Formula & Space group & System & Theory & Remark & Result \\
\hline
MoRh₄ & I4/m & (110) slab, slab thickness = 8.5 Å & r2SCAN meta-GGA & - & surface energy γ 2.70 J/m2 \\
Pt4Cu3Al3 & P3m1 & neutral Pt vacancy (next to 4 Al and 4 Cu), 30-atom cell & HSE06 hybrid DFT & - & electronic DOS in a window of about ±0.4 eV centered on the Fermi energy 0.286 states/eV per atom \\
NaRaIrH6 & F-43m & neutral Ir-on-Na antisite, 36-atom cell & r2SCAN+rVV10 & doubtful: the run may have ended in a false, metastable or unconverged electronic or spin state & calculated max. energy gap near EF 1.133 eV; calculated highest occupied to lowest unoccupied eigenvalue gap 0.000 eV \\
SnPtO₄ & I4₁md & fluorine incorporated on the oxygen sublattice (next to 1 Pt and 2 Sn), 1 out of 16 & DFT (PBEsol) & doubtful: two programs disagree under PBEsol & total spin moment per cell 1 Bohr magnetons; largest on-site spin moment 0.453 Bohr magnetons \\
La3Mn4Sn4 & Immm & - & HSE06 hybrid DFT & not the ground state; doubtful: it includes the strain energy of another functional's geometry & formation energy from the elements -0.57 eV atom⁻¹ \\
TaAu₅ & Amm2 & (010) slab, slab thickness = 4.2 Å & DFT-LDA & - & electronic DOS in a window of about ±0.2 eV centered on the Fermi energy 0.561 states/eV per atom \\
Co₅B₂Si & Fmmm & neutral boron-on-cobalt antisite (4-fold site), 32-site supercell & r2SCAN meta-GGA & - & average outward relaxation of the first-neighbor shell around the defect 0.010 Å; max. displacement of host atoms 0.194 Å \\
SrPS₄ & P1̄ & (110) slab, slab thickness = 10.8 Å & HSE06 hybrid DFT & - & surface energy γ 0.02 J/m2 \\